Crystal	Symmetry	Functional	Computed band gap [eV]	measured
barium copper cobalt fluoride BaCuCo2F8	P-1	HSE06	3.47	-
LuCrO4Cl	C2/m	HSE06	2.39	-
calcium protactinium fluoride CaPaF6	Fm-3m	HSE06	3.54	-
CrSnO4	P21/c	HSE06	1.71	-
Sr7Y6SeF30	R-3	HSE06	6.44	-
Ca2AuGa3Al4 intermetallic	P-4m2	r2SCAN	0.00	-
sodium silver bromide NaAgBr4	P21/c	HSE06	1.09	-
huntite (CaMg3(CO3)4)	-	GW (G0W0@r2SCAN)	9.04	-
C12H10F3N3O	P-1	HSE06	4.73	-
Rb6Si2OS6	P21/c	r2SCAN+rVV10	3.65	-
barium tantalum sulfide Ba3Ta2S8	R-3m	HSE06	3.10	-
FrCmS2	R-3m	HSE06	2.90	-
MnPtCu2 intermetallic	I4/mmm	r2SCAN	0.00	-
ytterbium silver germanide YbAgGe	P-62m	r2SCAN	0.00	band gap 0 eV (ZrNiAl type, a metal, no gap)
Sc2Hf6Zr intermetallic	C2/m	r2SCAN	0.00	-
C7H2Ag2O6	C2/c	HSE06	3.07	-
LaBN2	R-3c	HSE06	3.09	-
BaSr3Nb4O12	P4/mmm	HSE06	0.00	-
MgZnAl	Pnma	r2SCAN	0.00	-
Sc2VFe3	P63/mmc	r2SCAN	0.00	-
Ca5Te4S	Immm	HSE06	2.22	-
Cs3Bi2 intermetallic	C2/c	HSE06	0.13	-
strontium calcium gold phosphide SrCaAuP	F-43m	HSE06	0.79	-
lithium calcium manganese hydride LiCaMnH8	I-4	HSE06	3.62	-
rubidium indium telluride RbInTe	Cmcm	HSE06	0.20	-
cesium strontium zinc selenide Cs2SrZn2Se4	C2/m	HSE06	2.86	-
Fe2(PO4)Cl	C2/c	HSE06	3.61	-
barium cyanamide	P3121	HSE06	4.25	-
BZBP	Pmn21	HSE06	6.79	-
barium silver indium telluride BaAgInTe3	P21/m	HSE06	1.02	-
KRaAmWO6	F-43m	HSE06	2.18	-
Na2ZnSi2O6	Fdd2	HSE06	5.89	-